clean TiN(100) surface, reaction Hf(MeCp)2Me(OMe) → Hf(MeCp)2(OMe)* + Me* (Hf(MeCp)2Me(OMe) = methoxo(methyl)bis(methylcyclopentadienyl)hafnium), 1.16 nm² cell
functional: optB88-vdW//r2SCAN+rVV10
remark: r2SCAN+rVV10 missed its lab check on barriers; a higher saddle may lie on the way; crowded by its periodic images
activation barrier from the adsorbed state: 0.66 eV
saddle-point energy relative to the isolated reactants: -0.68 eV

the reaction CCHC(C)O* + O* → CCC(C)O* + OH* on Mo(321)
functional: harmonic transition-state theory on r2SCAN+rVV10//rev-vdW-DF2
remark: the same calculation in rev-vdW-DF2 missed its lab check on barriers
log10 of the forward rate constant in site⁻¹ s⁻¹ at 200 °C and unit coverages: -6.4
log10 of the forward rate constant in site⁻¹ s⁻¹ at 300 °C and unit coverages: -2.9
log10 of the forward rate constant in site⁻¹ s⁻¹ at 400 °C and unit coverages: -0.4
log10(k_rev/s⁻¹) at 300 °C, per site at unit coverages: 3.3

perovskite CaTiO3 with 2 Nb for Ti and 1 Ca vacancy in 8 formula units, lowest arrangement found, stress-free, space group P1, pseudocubic axes a ≤ b ≤ c, single domain at 0 K and fixed strain
functional: DFT-LDA
remark: the same calculation in r2SCAN+rVV10 missed its lab check; the cell is polar, so this may be a frozen ferroelectric's response; r2SCAN+rVV10 overestimates undoped CaTiO3's permittivity
average static dielectric constant: 101
εs along a: 106
static κ along the b axis: 119
static εr along c: 78.6

CuInP2S6-type monolayer of CuInP2S6 at the transition state of uniform polarization reversal, the polar form is taken with its dipole pointing up, doped by two symmetric gates, carriers at 300 K, atoms held fixed
functional: r2SCAN+rVV10
remark: not checked against measurements
electronic free energy relative to its polar form with 10×10¹³ holes per cm²: 57.19 meV per 10-atom cell
electronic free energy relative to its polar form with 3×10¹³ holes per cm²: 180.63 meV per 10-atom cell
electronic free energy relative to its polar form with 1×10¹³ holes per cm²: 223.47 meV per 10-atom cell
electronic free energy relative to its polar form with no carriers: 246.04 meV per 10-atom cell
electronic free energy relative to its polar form with 1×10¹³ electrons per cm²: 244.42 meV per 10-atom cell
electronic free energy relative to its polar form with 3×10¹³ electrons per cm²: 239.15 meV per 10-atom cell

Ru adatom on free-standing DV-graphene with 4 rim C atoms exchanged for O
functional: r2SCAN+rVV10
remark: not checked against measurements; the atom falls into the opening, which then holds it; a hop in from further out wasn't calculated; leaving the opening costs more
energy barrier for passing through the monolayer from the landing site: 0.00 eV

α-cristobalite SiO2(101) with 4.9 single silanols per nm², C atom (in C6H20HfN3O3Sn; bonded to 3 H and N; C-N 1.47 Å; one of 2 alike) of the adsorbed product of the step Sn-O-H* + Hf(NMe2)4 → Sn-O-Hf(NMe2)3* + HNMe2 (earlier: SnCl4 binds at O-H and loses Cl as HCl, then H2O replaces the grafted group's Cl with OH, releasing HCl (three times)), coverage 0.61 per nm²
functional: r2SCAN+rVV10
remark: the product may have lower forms
shortest C-H bond distance: 1.09 Å
C-H bond length (max): 1.10 Å
z coordinate relative to the highest non-hydrogen atom of the slab without adsorbate: 2.9 Å

hydroxylated m-ZrO2(-111) surface (4.5 bridging OH/nm²), reaction O-H* + Ru(EtCp)(NC4H4) → O-Ru(NC4H4)* + EtCpH (Ru(EtCp)(NC4H4) = (ethylcyclopentadienyl)(pyrrolyl)ruthenium), 1.33 nm² cell, gas at 10 Pa
functional: transition-state theory on optB88-vdW//r2SCAN+rVV10
remark: r2SCAN+rVV10 missed its lab check on sticking probabilities; a higher saddle may lie on the way; with estimated vibrations
log10 of the first-order rate constant for reaction of the adsorbed species, in s⁻¹, at 250 °C: -2.6

PtHg4 in Im-3m, r2SCAN structure
functional: LAK
ρ₀λ product (constant mean free path approximation): 32.9 ×10⁻¹⁶ Ω m²

unsaturated bond on a Ge atom bonded to three other Ge atoms, close to the interface of Al2O3 on Ge(001), 0.5 Å into the Ge from interface 2, the lower (001) face of Ge against Al2O3
functional: TASK
remark: one site in one model; the same calculation in HSE06 failed its lab check on Si and SiC
effective U for charge state 0: 0.60 eV

the gas-phase reaction Zr(OMe)3(OtBu) → Zr(OMe)3 + OtBu
functional: a collision-limit estimate on PBE0-D3(BJ)
remark: not checked against measurements
upper bound on log10(k∞/s⁻¹) at 200 °C: -30.9
upper bound on log10(k∞/s⁻¹) at 300 °C: -21.9
upper bound on log10(k∞/s⁻¹) at 400 °C: -15.6

single Ta atom on free-standing ML 1T-PtSe2 with a top-bottom Se vacancy pair at the shortest possible separation
functional: RPBE on r2SCAN+rVV10 geometries
remark: not checked against measurements; a trap on the path costs more to leave
energy barrier for passing through the monolayer from the landing site: 0.84 eV

In dangling bond (backed by two P and one O) with added H near the interface of Al2O3 on In-terminated InP(001), 0.4 Å into the InP from interface 1, the upper cation-terminated (001) face of InP against Al2O3
functional: HISS
remark: one site in one model; shallow levels aren't counted; a lower structure may be missing
stable charge from the valence band maximum to the conduction band minimum of InP: 0.00 e

AlClI3_ads → AlI3_ads + Cl_ads on aluminum-terminated theta-phase CuAl2(001)
functional: RPBE//rev-vdW-DF2
remark: this method puts whole depositions too far uphill; an adsorbate has partly split
ΔE_rxn (species adsorbed separately): -0.39 eV

amorphous indium gallium zinc oxide with an atomic ratio of In:Ga:Zn = 4:2:3, O atom (bonded to 2 In and 1 Ga; 3.22 Å from the defect) at interstitial H (charge -1; as a hydroxyl; nearest metals Ga at 2.4 Å, Zn at 2.6 Å, Zn at 2.8 Å, In at 2.9 Å and Ga at 3.0 Å)
functional: r2SCAN meta-GGA
remark: such values missed their lab check; a learned potential made the glass; metals trap two of the electrons, and in HSE06 such forms are almost never as stable as charge +1
nuclear quadrupole coupling constant C_Q of ¹⁷O: 4.58 MHz
asymmetry ηQ of the quadrupole coupling tensor: 0.27

In4AsP3 in P-43m, Na(i) center, an ordered alloy
functional: DD-RSH-CAM + a hydrogenic model with r2SCAN's band mass
remark: a lower state may be missing; this method missed its lab check
(+/0) thermodynamic transition level above the valence band edge: 1.18 eV
donor ionization energy (+/0): 0.00 eV

amorphous InGaZnO4 of low density (4.75 g/cm³), O atom (bonded to 2 Ga and 1 Zn at 1.82 to 2.01 Å) (the lower in coupling of 2 such), defect-free, quenched sample 2
functional: LAK on r2SCAN geometries
remark: such values missed their lab check; a learned potential made the glass
nuclear quadrupole coupling constant C_Q of ¹⁷O: 3.99 MHz

monoclinic HfO2 in P2_1/c, nearest-neighbor V(O)–La(Hf) pair, charge 0, spin 1/2, on the O site with 3 Hf at a mean 2.08 Å, about C1 symmetry, nucleus: La with 7 O at 2.23 to 3.13 Å, part of the defect, 3.74 Å from the atom with the most spin
functional: DD-PBE0 on HSE06 geometries
site spin magnetisation (Voronoi-cell integration): 0.202 electrons

subsurface interstitial N under the Ru(0001) surface, the most weakly bound atom of an adsorbed layer of 10.5 N atoms/nm² (6 per cell), with the others left on the surface, most stable site 2.15 to 4.3 Å deep
functional: RPBE on rescaled rev-vdW-DF2 geometries
remark: the same calculation in rev-vdW-DF2 missed its lab check on pure metals; reference state: metastable, as a structure with two adatoms bonded lies lower
energy relative to adsorbed N: 1.11 eV

CuAu-ordered GaAlAs2 in P-4m2, interstitial Ti, an ordered alloy
functional: HSE06 hybrid DFT
shortest Ti–Ga bond length, q = +2: 2.67 Å
shortest Ti–Ga bond length, q = +1: 2.61 Å

missing O atom near the interface of amorphous HfO2 with amorphous In3GaZn2O8, 3.4 Å into the amorphous HfO2 from interface 2, at a site bonded to 4 Hf, Fermi level at the VBM of amorphous In3GaZn2O8, against O2 molecules
functional: r2SCAN meta-GGA
remark: one site in one model; a lower structure may be missing; not checked against measurements
E_f (q = +2): 0.36 eV

tmeda adsorbed on Ni(111), tmeda: tetramethylethylenediamine
functional: optB88-vdW//rev-vdW-DF2
remark: the same calculation in rev-vdW-DF2 missed its lab check
adsorption energy E_ads (negative = bound): -1.74 eV
ΔE_form with CH4, NH3 and H2 gases as the energy reference: 3.97 eV

amorphous Al2O3 with 7.2 OH per nm², bis(ethylcyclopentadienyl)ruthenium adsorbed on a full inhibitor layer of acetylacetone (enol) (bound by Hacac + OH* → C5H7O2* + H2O; 3.6 per nm²), 1.11 nm² cell
functional: rev-vdW-DF2//r2SCAN+rVV10
remark: not checked against measurements; crowded by its periodic images; one patch of a glass that a learned potential made; the slab has a lower form
adsorption energy for molecular (undissociated) adsorption, negative if favorable: -0.66 eV

six-coordinated surface site of GaF3(01-12), reaction Ga(CH3)2* + F* + Al(CH3)3(g) → Ga(CH3)3* + AlF(CH3)2(g) at a top Ga atom (originally bonded to 6 F), 2.01 nm² cell
functional: RPBE//r2SCAN+rVV10
remark: not checked against measurements; a state may be metastable
reaction energy of ligand uptake: -0.24 eV

(111) face of bare copper, ordered monolayer of the thiol C8H18S (R-SH → RS* + ½ H2, R = octyl), 4.55 molecules per nm², 1 per cell
functional: optB88-vdW on rev-vdW-DF2 geometries
remark: this kind of calculation missed its lab check; without the metal adatoms that real thiolates bind; such changes were mostly too negative; noisy by about 0.05 eV
ΔΦ: -1.04 eV

an adlayer of atomic N on Ni/Si-terminated NiSi(010) (axes b < a < c), 1.16 nm² cell
functional: rev-vdW-DF2
remark: not checked against measurements; the surface itself rearranges; the program warned about an electronic state
average formation energy per adsorbate at a coverage of 15.6 nm⁻², relative to gas-phase N2: -0.29 eV

chlorine-passivated silicon (001) 2×1 surface with one buried P atom just under the reaction site, reaction GeH4(g) + Cl* → H* + GeH3Cl(g) (exchange with a surface group; the two bonds swap partners) at a surface Si atom, 2.36 nm² cell
functional: transition-state theory on HSE06-D3(BJ)//r2SCAN+rVV10
remark: not checked against measurements; a lower path may exist; its electronic state is in doubt
log10 of the number of barrier crossings per second per free site from the gas at 1 Torr, 400 °C: -7.6
log10 of the number of barrier crossings per second per free site from the gas at 1 Torr, 600 °C: -5.0
log10 of the number of barrier crossings per second per free site from the gas at 1 Torr, 800 °C: -3.3
log10 of the number of barrier crossings per second per free site from the gas at 1 Torr, 1000 °C: -2.1

H/Si(100)-(2×1) at one H per dimer atom, GeH4 adsorbed, 1.18 nm² cell, gas at 10 Pa
functional: transition-state theory on r2SCAN+rVV10
remark: not checked against measurements
log10 of the equilibrium fractional coverage by the intact molecule at 250 °C, ignoring reactions: -8.9

NH2⁻ formation via Nb atom loss upon electron attachment to gas-phase Nb(NH2)
functional: CCSD(T)//ωB97X-D3(BJ)
remark: not checked against measurements
thermochemical threshold Eth(0 K): 3.19 eV

reaction Al(acac)(CH3)2* → Al(CH3)2* + acac* on Rh(111), acac: acetylacetonate
functional: harmonic transition-state theory on r2SCAN+rVV10//rev-vdW-DF2
remark: the same calculation in rev-vdW-DF2 missed its lab check on barriers; a bond is so stretched that an adsorbate may be little more than its pieces; the slab's lower magnetic state isn't used
log₁₀ of the forward rate constant kf (s⁻¹) at 200 °C: 1.7
log₁₀ of the forward rate constant kf (s⁻¹) at 300 °C: 4.0
log₁₀ of the forward rate constant kf (s⁻¹) at 400 °C: 5.6

wurtzite GaN co-doped with Ca (12.5% of cation sites) and Sn (12.5% of cation sites), stress-free, one quasi-random Ga36Ca6Sn6N48 cell
functional: HSE06 hybrid DFT
remark: not checked against measurements
cell parameter a: 3.302 Å
cell parameter c: 5.303 Å

hydroxylated bixbyite In2O3(111), with 3.4 bridging OH per nm², Si atom (in C3H9Si; bonded to 3 C, and to O of the surface) of the adsorbed product of the step O-H* + SiMe3(NMe2) → O-SiMe3* + HNMe2, coverage 0.56 per nm²
functional: r2SCAN ΔSCF on r2SCAN+rVV10 geometries
remark: not checked against measurements; the product may have lower forms
Si 2p3/2 BE shift relative to gas-phase TMSDMA (Si bonded to N and 3 C): -0.98 eV
initial-state part of the Si 2p3/2 shift (relative to Si bonded to N and 3 C in gaseous SiMe3(NMe2)): -0.05 eV
final-state (screening) part of the Si 2p3/2 shift (relative to Si bonded to N and 3 C in gaseous SiMe3(NMe2)): -0.93 eV

gaseous Ru(C6H6)(C4H6)⁻, doublet, anion of: (benzene)(butadiene)ruthenium
functional: ωB97X-D3(BJ)
remark: the ion is at best metastable
zero-point energy EZP: 5.092 eV